First-principles data

formula; system; theory; remark; result
S replacing W at the coincidence heterointerface of the tetragonal polymorph of WSi2, (110) face, and the Ta-terminated (0001) face of WC-prototype TaN; one solute atom per 0.71 nm², matched at 4:9 surface cells, rotated by 0.2°, TaN strained by 3.1% and 2.3%; RPBE; "not checked against measurements; an idealized interface, with no sites tried inside the TaN; the solute relaxes over 1 Å off that site"; segregation energy from a substitutional site in bulk WSi2 (negative if bound) (most stable site) -2.97 eV
gallium nitride (GaN); V_N, net spin 1 μB at charge +2 and 0 μB at charge +1; DD-r2SCAN; "one charge is never the lowest (negative U); such values missed their lab check"; "relaxation energy (charge +2, from the geometry of charge +1) 0.84 eV; Huang Rhys factor (charge +2, from the geometry of charge +1) 34; effective phonon energy (charge +2, along the +2/+1 configuration coordinate) 22 meV; relaxation energy (charge +1, from the geometry of charge +2) 0.94 eV; Huang Rhys factor (charge +1, from the geometry of charge +2) 34; effective phonon energy (charge +1, along the +2/+1 configuration coordinate) 24 meV"
gaseous SiH2(CF3); name: dihydrido(trifluoromethyl)silicon; ωB97X-D3(BJ); -; "Si-H distance (center to ligand) 1.482 Å; Si-C distance 1.937 Å; smallest C-Si-H angle 107 degrees; largest C-Si-H angle 108 degrees; H-Si-H angle 113 degrees"
gaseous SiH3(NMe2); name: (dimethylamino)silane; ωB97M-V//ωB97X-D3(BJ); not checked against measurements; "vertical ionization energy 8.55 eV; adiabatic ionization energy 8.07 eV"
indium zinc oxide (amorphous, 1 In per 1 Zn); "In atom (neighbours O at 2.15, 2.19, 2.21, 2.22, 2.36 and 2.40 Å; nearest metal In at 3.22 Å; 3.24 Å from the defect) at interstitial H (charge 0; as H on metal; nearest metals Zn at 1.7 Å, Zn at 1.9 Å, Zn at 2.5 Å, Zn at 3.1 Å and Zn at 3.1 Å)"; HSE06 on r2SCAN geometries; "a learned potential made the glass; the structure isn't a minimum in HSE06; this method's Ga and In couplings were 30 to 70% too small in two measured radicals; the isotropic part lacks core polarization; this form is never the stable one in HSE06"; "isotropic ¹¹⁵In hyperfine coupling -26.9 MHz; principal ¹¹⁵In hyperfine value (smallest in size) -26.3 MHz; principal ¹¹⁵In hyperfine value (middle in size) -26.7 MHz; principal ¹¹⁵In hyperfine value (largest in size) -27.6 MHz"
low-density a-InGaZnO4 model with ρ = 4.75 g·cm⁻³; "In atom (with a share of the trapped electrons; neighbours O at 2.12, 2.14, 2.16 and 2.33 Å; nearest metal In at 2.90 Å; 3.68 Å from the defect) at an O vacancy holding one H (charge -1; as H on metal; the missing O was bonded to 3 In; nearest metals In at 2.0 Å, In at 2.2 Å, In at 2.3 Å, Ga at 3.2 Å and Zn at 3.6 Å)"; r²SCAN; "not checked against measurements; a learned potential made the glass; it may ionize in a larger cell; metals trap two of the electrons, and in HSE06 such forms are almost never as stable as charge +1; without the cell's charged background, about 0.2 eV higher per unit of positive charge; with the core hole its sign may differ"; "initial-state In 1s binding-energy shift (relative to its element's mean in the defect-free film) -0.02 eV; initial-state In 1s binding-energy shift (relative to the same atom without the defect) -0.38 eV"
clean (110) facet of Mo; inhibitor layer of methanesulfonic acid (bound by MeSO3H → CH3SO3* + ½ H2), 1.54 nm² cell; rev-vdW-DF2//r2SCAN+rVV10; r2SCAN+rVV10 missed its lab check on layers' densities and losses; saturation coverage (until sites run out or further molecules gain over 2.0 eV less than the first) 5.9 molecules per nm²
bare β-Si3N4(0001); reaction ZnEt2 → ZnEt* + Et* (dissociative adsorption), 1.50 nm² cell; r2SCAN+rVV10; -; "length of the new Zn-N bond in the product 1.88 Å; length of the new C-Si bond in the product 1.86 Å"